Calculated properties

According to r²SCAN-D4//ωB97X-D3(BJ), the gas-phase dissociative electron attachment e⁻ + Hdmap → dmap + H⁻ (parent molecule: 1-dimethylamino-2-propanol, dmap: 1-dimethylamino-2-propoxyl radical) (remark: not checked against measurements) has a 0 K thermochemical limit for the reaction of 3.36 eV.
According to r²SCAN-D4//ωB97X-D3(BJ), the gas-phase DI channel e⁻ + SiH2(NSi2H6) → 2e⁻ + SiH(NSi2H6)⁺ + H (remark: not checked against measurements) has a 0 K thermochemical limit for the reaction of 10.46 eV.
According to r²SCAN-D4//ωB97X-D3(BJ), the gas-phase dissociative ionization e⁻ + AsH(vinyl) → AsH + C2H3⁺ + 2 e⁻ (remark: not checked against measurements) has a 0 K thermochemical limit for the reaction of 11.69 eV.
At the ωB97M-V//ωB97X-D3(BJ) level, the gas-phase dissociative electron attachment e⁻ + LaCl2I → LaClI + Cl⁻ (remark: not checked against measurements) shows a 0 K thermochemical limit for the reaction of 1.80 eV.
According to CCSD(T)//ωB97X-D3(BJ), the gas-phase ion-pair formation e⁻ + (SiMeCl2)2 → CH3SiCl2SiCl2⁻ + CH3⁺ + e⁻ (parent molecule: 1,1,2,2-tetrachloro-1,2-dimethyldisilane) (remark: not checked against measurements) has a 0 K thermochemical limit for the reaction of 10.76 eV.
According to B2GP-PLYP-D3(BJ)//ωB97X-D3(BJ), the Cl⁻ + CuBr⁺ ion-pair channel of gas-phase CuClBr under electron impact (remark: not checked against measurements) has a 0 K thermochemical limit for the reaction of 7.83 eV.
At the PBE0-D3(BJ)//ωB97X-D3(BJ) level, the gas-phase dissociative ionization e⁻ + ReO(OH) → ReO + OH⁺ + 2 e⁻ (remark: not checked against measurements; a ground state's spin is unsure; lacks the spin-orbit correction) shows a 0 K thermochemical limit for the reaction of 17.98 eV.
At the PBE0-D3(BJ)//ωB97X-D3(BJ) level, the gas-phase dissociative ionization e⁻ + SiMe2(iBu) → SiMe2 + iBu⁺ (rearranged) + 2 e⁻ (remark: not checked against measurements) shows a 0 K thermochemical limit for the reaction of 9.13 eV.
According to PBE0-D3(BJ)//ωB97X-D3(BJ), the gas-phase dissociative electron attachment e⁻ + Zn(SiMe3) → Zn + SiMe3⁻ (remark: not checked against measurements) has a 0 K thermochemical limit for the reaction of -0.08 eV.
According to PBE0-D3(BJ)//ωB97X-D3(BJ), the gas-phase dissociative ionization e⁻ + HfCp(OMe) → Hf(OMe)⁺ + Cp + 2 e⁻ (remark: not checked against measurements) has a 0 K thermochemical limit for the reaction of 10.43 eV.
According to B2GP-PLYP-D3(BJ)//ωB97X-D3(BJ), the gas-phase dissociative ionization e⁻ + SiBr(OMe) → Si(OMe)⁺ + Br + 2 e⁻ (remark: not checked against measurements) has a 0 K thermochemical limit for the reaction of 10.06 eV.
According to r²SCAN-D4//ωB97X-D3(BJ), the gas-phase dissociative ionization e⁻ + GaMeF2 → GaF2⁺ + CH3 + 2 e⁻ (remark: not checked against measurements) has a 0 K thermochemical limit for the reaction of 12.45 eV.